[r²SCAN+rVV10] Hf2AsSe2 in #166: occupied Se 4p band centre relative to E_F = -3.51 eV
[r2SCAN] SnVSe2 in #187: occupied Se 4p band centre relative to E_F = -3.59 eV
[r²SCAN+rVV10] Hg2MnTa2Se6 in #12: occupied Se 4p band centre relative to E_F = -3.48 eV
[r²SCAN+rVV10] La4SbTe3 in #65: occupied Sb 5p band centre relative to E_F = -2.56 eV, electron occupation of the 5s subshell per tellurium atom = 1.6, occupied Te 5s band centre relative to E_F = -12.22 eV, electron occupation of the 5p subshell per tellurium atom = 4.4, occupied Te 5p band centre relative to E_F = -3.98 eV
[r2SCAN] U2ScB6C3 in #191: occupied B 2p band centre relative to E_F = -5.11 eV, electron occupation of the 2p subshell per carbon atom = 3.1, occupied C 2p band centre relative to E_F = -5.26 eV
[r²SCAN+rVV10] La3BiTe2 in Cmmm: occupied Bi 6p band centre relative to E_F = -2.47 eV, electron occupation of the 5s subshell per tellurium atom = 1.6, occupied Te 5s band centre relative to E_F = -12.22 eV, electron occupation of the 5p subshell per tellurium atom = 4.4, occupied Te 5p band centre relative to E_F = -3.98 eV
[r²SCAN+rVV10] MgSnSb in #11: occupied Sb 5p band centre relative to E_F = -2.45 eV
[r²SCAN+rVV10] AgSn4Se8 in #166: occupied Se 4p band centre relative to E_F = -3.13 eV
[r²SCAN+rVV10] BaYNiSe3 in #63: occupied Se 4p band centre relative to E_F = -3.46 eV
[r²SCAN+U+rVV10] TlCr2Cl6 in P21/m: occupied Cl 3p band centre relative to E_F = -4.31 eV
[r²SCAN+rVV10] In3Te4 in #215: occupied Te 5p band centre relative to E_F = -3.85 eV
[r²SCAN+rVV10] Rb4NaCe3S8 in R-3m: occupied S 3p band centre relative to E_F = -2.20 eV
[r²SCAN+rVV10] ordered La3BiTe1.5S0.5 in #12: occupied Bi 6p band centre relative to E_F = -2.35 eV, electron occupation of the 5s subshell per tellurium atom = 1.6, occupied Te 5s band centre relative to E_F = -12.06 eV, electron occupation of the 5p subshell per tellurium atom = 4.4, occupied Te 5p band centre relative to E_F = -3.81 eV, electron occupation of the 3p subshell per sulfur atom = 4.5
[r²SCAN+rVV10] K2UZr2Te6 in #12: occupied Zr 4d band centre relative to E_F = -3.10 eV, electron occupation of the 5s subshell per tellurium atom = 1.7, occupied Te 5s band centre relative to E_F = -11.56 eV, electron occupation of the 5p subshell per tellurium atom = 4.6, occupied Te 5p band centre relative to E_F = -3.18 eV
[r²SCAN+rVV10] Ta4MoSe9S in R3m: occupied S 3p band centre relative to E_F = -3.59 eV
[r²SCAN+rVV10] SrGaBi2 in #129: occupied Bi 6p band centre relative to E_F = -2.47 eV
[r²SCAN+rVV10] AgBiSbS4 in #74: occupied Sb 5s band centre relative to E_F = -9.18 eV, electron occupation of the 5p subshell per antimony atom = 2.3, electron occupation of the 3p subshell per sulfur atom = 4.7, occupied S 3p band centre relative to E_F = -3.06 eV
[r2SCAN] Pa2ScB6C3 in #191: occupied B 2p band centre relative to E_F = -5.04 eV, electron occupation of the 2p subshell per carbon atom = 3.1, occupied C 2p band centre relative to E_F = -5.18 eV
[r²SCAN+rVV10] La6BiSb3Te2 in C2/m: occupied Bi 6p band centre relative to E_F = -2.16 eV, electron occupation of the 5s subshell per antimony atom = 1.5, occupied Sb 5s band centre relative to E_F = -9.19 eV, electron occupation of the 5p subshell per antimony atom = 3.7, occupied Sb 5p band centre relative to E_F = -2.37 eV, electron occupation of the 5s subshell per tellurium atom = 1.6
[r²SCAN+rVV10] RbSnGeTe3 in Cmcm: occupied Ge 4s band centre relative to E_F = -8.75 eV, electron occupation of the 4p subshell per germanium atom = 2.4, electron occupation of the 5s subshell per tellurium atom = 1.8, occupied Te 5s band centre relative to E_F = -11.28 eV, electron occupation of the 5p subshell per tellurium atom = 4.4, occupied Te 5p band centre relative to E_F = -2.70 eV
[r2SCAN] Yb2Ni12P7 in #174: occupied P 3p band centre relative to E_F = -5.38 eV
[r2SCAN] LaRh2AsP in P4/nmm: occupied As 4s band centre relative to E_F = -11.75 eV, electron occupation of the 4p subshell per arsenic atom = 3.3, occupied As 4p band centre relative to E_F = -4.35 eV, electron occupation of the 3p subshell per phosphorus atom = 3.5, occupied P 3p band centre relative to E_F = -4.49 eV
[r2SCAN] Ce2Co4GeP3 in P-4m2: occupied Ge 4s band centre relative to E_F = -9.02 eV, electron occupation of the 4p subshell per germanium atom = 2.7, occupied Ge 4p band centre relative to E_F = -3.70 eV, electron occupation of the 3p subshell per phosphorus atom = 3.6, occupied P 3p band centre relative to E_F = -4.37 eV
[r²SCAN+rVV10] La5GeBi4 in I4/m: occupied Ge 4p band centre relative to E_F = -0.68 eV, electron occupation of the 6s subshell per bismuth atom = 1.6, occupied Bi 6s band centre relative to E_F = -9.93 eV, electron occupation of the 6p subshell per bismuth atom = 3.7, occupied Bi 6p band centre relative to E_F = -1.42 eV
[r²SCAN+rVV10] Ba2GeBiAs in #11: occupied As 4p band centre relative to E_F = -2.02 eV
[r²SCAN+rVV10] RbNiUTe3 in #11: occupied U 5f band centre relative to E_F = -0.71 eV, electron occupation of the 5s subshell per tellurium atom = 1.7, occupied Te 5s band centre relative to E_F = -10.97 eV, electron occupation of the 5p subshell per tellurium atom = 4.5, occupied Te 5p band centre relative to E_F = -2.64 eV
[r²SCAN+rVV10] YbBi2 in #63: occupied Bi 6p band centre relative to E_F = -2.83 eV
[r²SCAN+rVV10] Hf2TaTe6 in #12: occupied Te 5p band centre relative to E_F = -3.05 eV
[r²SCAN+rVV10] La6CTe5 in C2/m: occupied Te 5s band centre relative to E_F = -11.94 eV, electron occupation of the 5p subshell per tellurium atom = 4.4, occupied Te 5p band centre relative to E_F = -3.67 eV
[r2SCAN] HoMnCu4P3 in #62: occupied P 3p band centre relative to E_F = -4.71 eV
[r²SCAN+rVV10] La6Sb3AsSe2 in #12: occupied Se 4p band centre relative to E_F = -4.20 eV
[r2SCAN] MnGaSe3 in #62: occupied Se 4p band centre relative to E_F = -2.96 eV